DFT results

r2SCAN+rVV10 with HSE06 band edges gives an I dopant on a Se site in GeAsSe in Pnna (remark: further charges may be stable) a transition level above valence band (+1/-1) of 1.54 eV and a transition level below conduction band (+1/-1) of 0.72 eV.

DD-RSH-CAM predicts that an O monovacancy in MgGe2O5 in P-1 (site 2i at 0.12 0.95 0.25) (remark: further charges may be stable) has a transition level above valence band (+2/0) of 4.47 eV, a transition level below conduction band (+2/0) of 1.94 eV, a transition level above valence band (0/-2) of 5.91 eV and a transition level below conduction band (0/-2) of 0.50 eV.

HSE06 hybrid DFT predicts that Si vacancy in IrSiS in P21/c has a transition level above valence band (+1/0) of 0.26 eV, a transition level below conduction band (+1/0) of 1.55 eV, a transition level above valence band (0/-1) of 0.75 eV, a transition level below conduction band (0/-1) of 1.06 eV, a transition level above valence band (-1/-2) of 1.24 eV and a transition level below conduction band (-1/-2) of 0.57 eV.

HSE06 hybrid DFT predicts that a Sn-on-Zn antisite defect in copper zinc tin sulfide in I-4 (remark: further charges may be stable) has a transition level above valence band (+2/+1) of 0.59 eV, a transition level below conduction band (+2/+1) of 0.72 eV, a transition level above valence band (+1/0) of 0.79 eV and a transition level below conduction band (+1/0) of 0.52 eV.

HSE06 hybrid DFT predicts that a Dy dopant on a Pt site in Mg2Pt3O8 in C2/m (site 4h at 0 0.25 0.5) (remark: further charges may be stable; 4f levels left out) has a transition level above valence band (0/-1) of 0.48 eV and a transition level below conduction band (0/-1) of 2.56 eV.

r2SCAN with HSE06 band edges predicts that interstitial O in Ruddlesden-Popper Sr2HfO4 in I4/mmm (remark: further charges may be stable; The perfect crystal gains by a distortion that a defect or a carrier set off in another calculation, so it is probably unstable at 0 K, and these numbers are for the undistorted form) has a transition level above valence band (0/-2) of 2.33 eV and a transition level below conduction band (0/-2) of 2.94 eV.

HSE06 hybrid DFT predicts that Cl on O's site in K4SnO4 in P-1 (site 2i at 0.13 0.66 0.58) has a transition level above valence band (+1/0) of 3.20 eV, a transition level below conduction band (+1/0) of 0.81 eV, a transition level above valence band (0/-1) of 3.40 eV and a transition level below conduction band (0/-1) of 0.61 eV.

HSE06 hybrid DFT predicts that a Mn dopant on an In site in ordered In0.5Al0.5N in Pna2_1 has a transition level above valence band (+2/+1) of 0.51 eV, a transition level below conduction band (+2/+1) of 2.27 eV, a transition level above valence band (+1/0) of 0.92 eV, a transition level below conduction band (+1/0) of 1.85 eV, a transition level above valence band (0/-1) of 1.60 eV and a transition level below conduction band (0/-1) of 1.17 eV.

DD-RSH-CAM predicts that a Nb dopant on a Mo site in scheelite-type strontium molybdate (remark: further charges may be stable) has a transition level above valence band (+1/0) of 2.64 eV, a transition level below conduction band (+1/0) of 4.38 eV, a transition level above valence band (0/-1) of 2.75 eV and a transition level below conduction band (0/-1) of 4.27 eV.

HSE06 hybrid DFT gives Ba vacancy in Ba4Hf3O10 in I4/mmm (site 4e at 0 0 0.3) a transition level above valence band (0/-1) of 0.52 eV, a transition level below conduction band (0/-1) of 4.67 eV, a transition level above valence band (-1/-2) of 0.59 eV and a transition level below conduction band (-1/-2) of 4.60 eV.

HSE06 hybrid DFT gives a F dopant on an O site in ordered Mg0.5Cd0.25Zn0.25O in I-42m a transition level above valence band (+1/0) of 2.92 eV and a transition level below conduction band (+1/0) of 0.07 eV.

r2SCAN+rVV10 with HSE06 band edges predicts that a Ca monovacancy in Ca5MgTe6 in C2/m (site 2a at 0 0 0) has a transition level above valence band (-1/-2) of 0.42 eV and a transition level below conduction band (-1/-2) of 1.95 eV.

DD-RSH-CAM gives a Zn-on-P antisite defect in Sr2ZnP2 in Cmc2_1 (site 4a at 0 0.17 0.72) (remark: further charges may be stable) a transition level above valence band (+3/+1) of 0.38 eV, a transition level below conduction band (+3/+1) of 1.29 eV, a transition level above valence band (+1/0) of 0.71 eV, a transition level below conduction band (+1/0) of 0.96 eV, a transition level above valence band (0/-1) of 1.07 eV and a transition level below conduction band (0/-1) of 0.60 eV.

HSE06 hybrid DFT predicts that an O self-interstitial in aluminium tantalate in C2/m has a transition level above valence band (+2/+1) of 0.18 eV, a transition level below conduction band (+2/+1) of 5.56 eV, a transition level above valence band (+1/0) of 1.85 eV, a transition level below conduction band (+1/0) of 3.89 eV, a transition level above valence band (0/-2) of 3.06 eV and a transition level below conduction band (0/-2) of 2.68 eV.

r2SCAN+rVV10 with HSE06 band edges gives an O dopant on a Sb site in ordered Ca3SbAs0.5P0.5 in P2_1/c a transition level above valence band (+1/0) of 1.14 eV, a transition level below conduction band (+1/0) of 0.56 eV, a transition level above valence band (0/-1) of 1.64 eV and a transition level below conduction band (0/-1) of 0.06 eV.

r2SCAN with HSE06 band edges gives a Hf monovacancy in ordered Hf0.5Zr0.5O2 in P-4m2 a transition level above valence band (+4/+3) of 1.42 eV, a transition level below conduction band (+4/+3) of 4.54 eV, a transition level above valence band (+1/-4) of 1.75 eV and a transition level below conduction band (+1/-4) of 4.21 eV.